Calculated properties

DFT-r2SCAN predicts that Fe3Al2B2 (Cmmm) has a minimum site-exchange energy of two unlike atoms of 1.20 eV.
DFT-r2SCAN predicts that Th7Mo2O16 (No. 139) has a magnetic moment per atom of 0.00 μB per atom.
DFT-PBEsol gives Nb5H4S2 (No. 139) a magnetic moment per atom of 0.00 μB per atom.
r²SCAN+rVV10 gives the CsGaSe2(100) surface (No. 12) a surface energy of 0.22 J/m^2.
DFT-r2SCAN gives Y3Zr2InSn2 (No. 63) a G of 51 GPa and an E-modulus of 125 GPa.
r²SCAN+rVV10 predicts that Cs2C14As3 (No. 2) has a calculated density of 3.05 g/cc, a decomposition energy (negative if stable) of 35 meV atom⁻¹, a cohesion energy of 6.37 eV atom⁻¹ and a DOS at the Fermi level of 0.17 per eV per atom.
DFT-r2SCAN predicts that Mg12Be12Al3Si22P47 (No. 1) has a high-frequency dielectric constant ε∞ (r2SCAN) of 9.27.
DFT-r2SCAN predicts that Ag2Au8Al (No. 12) has a calculated density of 15.95 g/cc, a decomposition energy (negative if stable) of 22 meV atom⁻¹, a cohesion energy of 3.45 eV atom⁻¹ and a DOS at the Fermi level of 0.27 per eV per atom.
DFT-HSE06 predicts that tribarium silicate (No. 140) has a formation energy per atom of -2.97 eV atom⁻¹.
DFT-r2SCAN gives ZnPt2Ru3O12 (No. 35) a bulk modulus of 240 GPa.
DFT-PBEsol predicts that VRe3C2 (P63/mmc) has a magnetic moment per atom of 0.00 μB per atom.
DFT-r2SCAN gives CsPr3Ru4Ir4Sn2Si6 (No. 115) a bulk modulus of 79 GPa.
RPA, on RPBE's structures predicts that the (001) surface of Li7Hf14N18 (C2/m) (sites: 1) has a RPA adsorption energy of CO of -0.21 eV.
a constant relaxation time in r²SCAN with spin-orbit coupling predicts that InNbN2 (P63/mmc) (temperature: 300, doping: 20) has a CRTA Seebeck coefficient α at an n-type carrier density of 10²⁰ cm⁻³ and 300 K of -158 uV/K and a thermopower at 300 K for hole doping of 10²⁰ cm⁻³ within the constant scattering time approximation of 113 uV/K.
DFT-r2SCAN predicts that CoIr2Zn (Fm-3m) has a maximum atomic magnetic moment μ_max of 2.48 μB, a spontaneous magnetization of 0.83 T, a Fermi-level spin polarization magnitude of 65 % and a FM stabilisation energy against the most favourable competing order of 93 meV per magnetic atom.
DFT-r2SCAN gives Ga2Nb3O8 (No. 8) a magnetic moment per atom of 0.08 μB per atom.